First-principles data

formula, system, functional, remark, Hirshfeld N_α − N_β for the amido ligand
gaseous IrF3(NH2)⁺, "triplet, cation of: amidotrifluoroiridium", ωB97X-D3(BJ), a ground state's spin is unsure, -0.61